First-principles data

| crystal | symmetry | case | theory | remark | result |
|---|---|---|---|---|---|
| indium zinc oxide (amorphous, 2 In per 1 Zn) | - | O atom (neighbours Zn at 1.97 Å (which has 4 O), In at 2.09 Å (3 O), In at 2.31 Å (6 O), In at 2.40 Å (5 O); 3.37 Å from the defect) at an O vacancy holding one H (charge 0; as H on metal; the missing O was bonded to 3 In; nearest metals In at 1.7 Å, Zn at 2.4 Å, In at 2.5 Å, Zn at 2.5 Å and Zn at 3.2 Å) | HSE06 on r2SCAN geometries | a learned potential made the glass; the structure isn't a minimum in HSE06; it may ionize in a larger cell; this form is never the stable one in HSE06 | net s spin on the atom (in its PAW sphere) 0.003 electrons; net p spin on the atom (in its PAW sphere) 0.064 electrons |
| gas-phase dissociation Et2S⁺ → CH3CH2S + C2H5⁺ | - | parent molecule: diethyl sulfide | ωB97M-V//ωB97X-D3(BJ) | not checked against measurements | dissociation energy at 0 K 2.73 eV |
| a-InGaZnO4:O_i | - | at a site where it rests at charge 0 as a peroxide ion, with O bonded to Ga at 1.95 Å, In at 2.29 Å, and O bonded to Ga at 1.90 Å, Zn at 1.97 Å | HSE06 (relaxed in HSE06) | a learned potential made the glass; not checked against measurements, and a related check on crystals missed; one site in one model | transition level below conduction band (0/-1) 0.28 eV; transition level below conduction band (-1/-2) 1.43 eV; transition level above valence band (0/-2) 1.67 eV; transition level above valence band (0/-1) 2.24 eV; transition level above valence band (-1/-2) 1.10 eV |
| reaction SiN(C(CH3)(NCH3))(CH3)* → Me-amd* + Si* on Ni-terminated δ-Ni2Si(100) (axes b < a < c) | - | Me-amd: N,N'-dimethylacetamidinate | harmonic transition-state theory on optB88-vdW//rev-vdW-DF2 | the same calculation in rev-vdW-DF2 missed its lab check on barriers; the surface itself rearranges | log10 of the forward rate constant in s⁻¹ (200 °C) 5.8; log10 of the forward rate constant in s⁻¹ (300 °C) 7.0; log10 of the forward rate constant in s⁻¹ (400 °C) 7.8; log10 of the backward rate constant in s⁻¹ (300 °C, per site at unit coverages) 8.9 |
| gas-phase dissociative ionization e⁻ + Al(vinyl)Cl → Al(vinyl)⁺ + Cl + 2 e⁻ | - | - | ωB97M-V//ωB97X-D3(BJ) | not checked against measurements | thermochemical threshold energy at 0 K 11.26 eV |
| all-amorphous Al2O3-on-InGaZnO4 stack | - | O atom (bonded to 1 Al at 1.80 Å, 1 Ga at 1.83 Å and 1 In at 2.14 Å; 2.6 Å from the defect's centre; 0.4 Å into the amorphous Al2O3 from the interface) at an O vacancy with added F (charge +1; 2.3 Å into the amorphous Al2O3 from the interface) in a stack | DFT-HSE06 | one small model of the interface | intrinsic-atomic-orbital (IAO) charge of O (ground state) -0.82 e |
| W cluster of 4 atoms on β-Si3N4(10-10) carrying 4.5 NH2/nm² and 4.5 NH/nm² | - | lowest-energy isomer identified, without surface reaction | DFT-PBEsol | the same calculation in r2SCAN+rVV10 missed its lab check; may include a change of the surface itself; rests on an intact structure that is metastable against reacting with the surface | binding energy per atom against isolated adatoms (positive if bound) 4.20 eV; energy to detach one atom as an isolated adatom 5.82 eV |
| 4H-carborundum | P63mc, hexagonal | phosphorus–fluorine complex (P_Si–F_C), 4H polytype, charge +1, spin 1/2, on the hexagonal site of Si and the quasi-cubic site of C, about C1 symmetry, nucleus: P with 3 C at 1.84 to 1.87 Å, part of the defect, 3.23 Å from the atom with the most spin | PBEsol on HSE06 geometries | - | net spin on the atom (in its Voronoi cell) 0.098 electrons |